Simulation summary

formula, space group, case, functional, remark, result
α-Al2O3, R-3c, "Sc on Al's site, charge -1, spin 1/2, about C1 symmetry, nucleus: O with 4 Al at 1.85 to 1.97 Å, 3.32 Å from the atom with the most spin, mean of 2 alike", r2SCAN on HSE06 geometries, -, eQV_zz/h at the ¹⁷O nucleus 2.21 MHz; site spin magnetisation (Voronoi-cell integration) 0.023 electrons
HfZrO4 (hafnium zirconium oxide), Pc, "substitutional tantalum on the hafnium site, polar orthorhombic phase, Hf and Zr in alternate (001) planes, charge -1, spin 1, about C1 symmetry, nucleus: O with 1 Hf at 2.09 Å, 1 Zr at 2.10 Å and 1 Ta at 2.11 Å, 2.11 Å from the atom with the most spin", r2SCAN on HSE06 geometries, -, eQV_zz/h at the ¹⁷O nucleus 1.85 MHz; site spin magnetisation (Voronoi-cell integration) 0.059 electrons
monoclinic HfO2, P21/c, "Y on Hf's site next to interstitial Cu, charge +1, spin 1/2, about C1 symmetry, nucleus: O with 1 Cu at 1.90 Å, 2 Hf at 2.13 to 2.14 Å and 1 Y at 2.30 Å, 1.9 Å from the atom with the most spin", hybrid DFT (HSE06), "the sign means little, as η is near 1", eQV_zz/h at the ¹⁷O nucleus -3.92 MHz; asymmetry parameter η 0.94